Computed values

crystal & space group & case & functional & surface energy [J/m²] \\
\hline
FeMo₂S₄ (iron molybdenum sulfide) & C2/c, monoclinic & (101̄) surface, 2 S termination above S & r2SCAN & 0.50 \\